Computed values

[r2SCAN+rVV10] slab model of the tetragonal Hf0.5Zr0.5O2 (001) surface (P42/nmc, free-standing, 6 cation layers), Miller indices referred to a 3.6 × 3.6 × 5.2 Å cell, alternating Hf and Zr planes, 1 O adsorbed as peroxide per 26 Å² cell on each surface (remark: not checked against measurements): E_surf (mean of both faces, relative to the crystal and free O2 at 0 K) = 1.66 J m⁻², energy with respect to the bulk monoclinic (P21/c) phase and isolated O2 at 0 K = 536.6 meV per cation, bulk energy difference ΔE, parent phase minus monoclinic (P21/c) phase = 94.5 meV per cation, adsorption energy per O atom as peroxide, relative to the bare film and O2 (negative if favorable) = -0.072 eV, abs. face-to-face vacuum-level offset = 0.00 eV, ionization potential change ΔI compared with the bare slab (bulk valence band top to vacuum level, both faces averaged) = -0.02 eV
[transition-state theory on r2SCAN+rVV10] amorphous HfO2 with 6.7×10¹⁴ OH/cm², reaction O-[C4H12NSi]* + HfCpCl3 → O-Hf(C5H5)Cl2* + [C4H12NSi]Cl (HfCpCl3 = trichloro(cyclopentadienyl)hafnium) at a full inhibitor layer of bis(dimethylamino)dimethylsilane (bound by SiMe2(NMe2)2 + H* → SiC4H12N* + C2H7N; 1.7 per nm²), less one molecule per cell,, at a gas pressure of 10 Pa, in a 1.19 nm² simulation cell (remark: not checked against measurements; one patch of a glass that a learned potential made; with estimated vibrations): log10 A (s⁻¹), reaction from the adsorbed state, 250 °C = 13.1, log10(k/s⁻¹) from the adsorbed state at 250 °C = -10.5
[DFT-r2SCAN] Pca2₁ ZrO2 with 6.25% Y on cation sites, compensated by vacancies on 1.56% of O sites, (111) film, 0% biaxial strain, Zr30Y2O63 SQS cell, homogeneous polarization switching via the tetragonal phase (remark: not checked against measurements): energy barrier for polarization reversal = 31.9 meV per formula unit, E_reversed − E_initial (dopants fixed in place) = 14.0 meV per formula unit, Psp (half the switching charge along c) = 46.2 μC/cm2
[HSE06 on r2SCAN geometries] InGaZnO4 (amorphous, quench rate = 3 K/ps), O atom (bonded to 2 Ga and 2 Zn; 3.62 Å from the defect) at interstitial H (charge +1; as a hydroxyl; nearest metals Zn at 2.4 Å, In at 2.7 Å, Zn at 2.9 Å, Ga at 3.0 Å and Zn at 3.0 Å) (remark: such values missed their lab check; a learned potential made the glass; includes a lasting rearrangement of the glass): ¹⁷O quadrupolar coupling constant C_Q = 4.86 MHz